Within ωB97M-V/SMD//B3LYP-D4, the first intermediate in the aqueous oxidation of the In-N bond of In(OH)2(H2O)-NH2 (a cluster model of InN) by Br2 (3 further explicit waters, etchant at 1 mol/L, multistep oxidation; at this point: with the bond whole and no new group other than water on the metal) is found to have a bond order (Wiberg) of the In–N linkage to the departing fragment of 0.40, an IAO charge on the central In atom of 1.60 e and a leaving N atom charge (IAO) of -0.80 e. Within ωB97M-V/SMD//B3LYP-D4, the second transition state (TS2) in the mechanism by which H3PO4 cleaves the In–N bond of In(OH)2(H2O)-NH2 (a cluster representing InN) in water (3 further explicit waters, etchant at 1 mol/L, a path on which the metal first binds the new group; at this point: In-N breaks) is found to have a bond order (Wiberg) of the In–N linkage to the departing fragment of 0.10, an IAO charge on the central In atom of 1.60 e and a leaving N atom charge (IAO) of -0.84 e. the first transition state in the aqueous oxidation of the In-N bond of In(OH)2(H2O)-NH2 (a cluster model of InN) by H2O2 (3 further explicit waters, etchant at 1 mol/L, multistep oxidation; at this point: In-O forms) was studied in ωB97M-V/SMD//B3LYP-D4, where its bond order (Wiberg) of the In–N linkage to the departing fragment equals 0.39, its IAO charge on the central In atom equals 1.60 e, its leaving N atom charge (IAO) equals -0.80 e and its forming-bond In–O Wiberg index equals 0.06. Within ωB97M-V/SMD//B3LYP-D4, the first transition state for In-N bond cleavage by HF with H3O⁺ in the InN cluster model In(OH)2(H2O)-NHIn(OH)2(H2O) in water (3 further explicit waters, etchant at 1 mol/L, its parts already together, a path on which the metal first binds the new group; at this point: In-F forms) is found to have a bond order (Wiberg) of the In–N linkage to the departing fragment of 0.45, an IAO charge on the central In atom of 1.58 e, a leaving N atom charge (IAO) of -1.00 e and a forming-bond In–F Wiberg index of 0.09. the second transition state (TS2) in the mechanism by which HCl cleaves the In–N bond of In(OH)2(H2O)-NH2 (a cluster representing InN) in water (3 further explicit waters, etchant at 1 mol/L, its parts already together, a path on which the metal first binds the new group; at this point: In-N breaks) was studied in ωB97M-V/SMD//B3LYP-D4, where its bond order (Wiberg) of the In–N linkage to the departing fragment equals 0.11, its IAO charge on the central In atom equals 1.48 e and its leaving N atom charge (IAO) equals -0.84 e. the second transition state in the aqueous cleavage of the In-N bond of [In(OH)3-NH2]⁻ (a cluster model of InN in an alkali) by HCl (3 further explicit waters, etchant at 1 mol/L, its parts already together, a path on which the metal first binds the new group; at this point: In-N breaks) was studied in ωB97M-V/SMD//B3LYP-D4, where its bond order (Wiberg) of the In–N linkage to the departing fragment equals 0.08, its IAO charge on the central In atom equals 1.44 e and its leaving N atom charge (IAO) equals -0.84 e. Within ωB97M-V/SMD//B3LYP-D4, the first transition state in the aqueous cleavage of the In-N bond of [In(OH)3-NH2]⁻ (a cluster model of InN in an alkali) by H3PO4 (3 further explicit waters, etchant at 1 mol/L, a path on which the metal first binds the new group; at this point: In-O forms) is found to have a bond order (Wiberg) of the In–N linkage to the departing fragment of 0.37, an IAO charge on the central In atom of 1.56 e, a leaving N atom charge (IAO) of -0.81 e and a forming-bond In–O Wiberg index of 0.07. Within ωB97M-V/SMD//B3LYP-D4, aqueous [In(OH)3-NH2]⁻ (reactant, before attack at the bond written as a dash) (remark: continuum solvation is poor at so high a charge) is found to have a bond order (Wiberg) of the In–N linkage to the departing fragment of 0.70, an IAO charge on the central In atom of 1.53 e, a leaving N atom charge (IAO) of -1.10 e, an energy of the highest occupied molecular orbital of -9.158 eV and an ε_LUMO (orbital may be diffuse) of 0.344 eV.